Simulation summary

PBEsol (partly with r2SCAN force constants) + T-matrix predicts that substitutional Cu (Cu$_\text{C}$) in diamond (C) (charge -1, 2 unpaired electrons) (remark: not checked against measurements; leaves out scattering by the defect's spin or reorientation; rough, as its spin state depends on the k-points) has a resonant phonon-scattering frequency of 6.0 THz.
PBEsol (partly with r2SCAN force constants) + T-matrix gives a La substitutional on Ga (La$_\text{Ga}$) in 3C-GaP (neutral) (remark: not checked against measurements; from a small supercell, whose images affect the defect strongly; rough, as an atom is too loosely held to be harmonic) a resonant phonon-scattering frequency of 0.91 THz.
HSE06 (partly with r2SCAN force constants) + T-matrix gives a La substitutional on Ga (La$_\text{Ga}$) in cubic GaAs (neutral, La relaxed off the site) (remark: not checked against measurements; from a small supercell, whose images affect the defect strongly; rough, as an atom is too loosely held to be harmonic) a resonant phonon-scattering frequency of 0.72 THz.
PBEsol (partly with r2SCAN force constants) + T-matrix predicts that a Hg substitutional on Ga (Hg$_\text{Ga}$) in wurtzite GaN (charge -1) (remark: not checked against measurements; the defect's scattering is probably a little low; a weak resonance can come from the cell's size; from a small supercell, whose images affect the defect strongly) has a resonant phonon-scattering frequency of 2.0 THz.
r2SCAN + T-matrix gives a Zn substitutional on C (Zn$_\text{C}$) in 3C-SiC (F$\bar{4}$3m) (charge +1, 3 unpaired electrons) (remark: not checked against measurements; the defect's scattering is probably a little low; a weak resonance can come from the cell's size; leaves out scattering by the defect's spin or reorientation) a resonant phonon-scattering frequency of 4.2 THz.
PBEsol (partly with r2SCAN force constants) + T-matrix gives a H interstitial (H$_\text{i}$) in AlSb (F$\bar{4}$3m) (charge -1) (remark: not checked against measurements; the defect's scattering is probably a little low; a weak resonance can come from the cell's size) a resonant phonon-scattering frequency of 2.8 THz.
HSE06 (partly with r2SCAN force constants) + T-matrix gives a Sb substitutional on Be (Sb$_\text{Be}$) in wurtzite BeO (P6$_3$mc) (charge +1) (remark: not checked against measurements; the defect's scattering is probably a little low; a weak resonance can come from the cell's size) a resonant phonon-scattering frequency of 1.9 THz.
r2SCAN + T-matrix predicts that La on Al's site in alpha-Al2O3 (R-3c) (neutral, La relaxed off the site) (remark: not checked against measurements) has a resonant phonon-scattering frequency of 3.6 THz.
HSE06 (partly with r2SCAN force constants) + T-matrix gives a C substitutional on P (C$_\text{P}$) in B3 AlP (charge -1) (remark: not checked against measurements; the defect's scattering is probably a little low; a weak resonance can come from the cell's size) a resonant phonon-scattering frequency of 6.5 THz.
PBEsol (partly with r2SCAN force constants) + T-matrix predicts that substitutional N (N$_\text{Si}$) in diamond cubic Si (Fd$\bar{3}$m) (charge -1, N relaxed off the site) (remark: not checked against measurements; from a small supercell, whose images affect the defect strongly; sensitive to a small gap between the defect's levels) has a resonant phonon-scattering frequency of 2.4 THz.
HSE06 (partly with r2SCAN force constants) + T-matrix gives Sb on Si's site in β-Si3N4 (P63/m) (charge -1, Sb relaxed off the site, like an interstitial beside a vacancy) (remark: not checked against measurements; the defect's scattering is probably a little low; a weak resonance can come from the cell's size; this method makes the pure crystal's conductivity far too high) a resonant phonon-scattering frequency of 3.3 THz.
HSE06 (partly with r2SCAN force constants) + T-matrix predicts that a Sn substitutional on P (Sn$_\text{P}$) in zinc-blende InP (F$\bar{4}$3m) (charge -1) (remark: not checked against measurements; the defect's scattering is probably a little low; a weak resonance can come from the cell's size) has a resonant phonon-scattering frequency of 1.5 THz.